DFT results

In/Ta-codoped HfO2 in the antipolar Pbca phase, 12.5 cation% In and 12.5 cation% Ta, stress-free, one quasi-random Hf24In4Ta4O64 cell
functional: DFT (PBEsol)
remark: not checked against measurements
theoretical bandgap (counting any defect levels): 3.60 eV